K2Au (I4/mcm) was studied in DFT (r2SCAN), where its Drude plasma energy ħΩ_p equals 2.62 eV, its rms electron group velocity at EF equals 5.06 ×10⁵ m/s, its ρλ equals 36.9 ×10⁻¹⁶ Ω m², its ħω_p,min equals 2.28 eV, its ωp,max equals 3.18 eV and its ρλ product along the best axis equals 26.4 ×10⁻¹⁶ Ω m².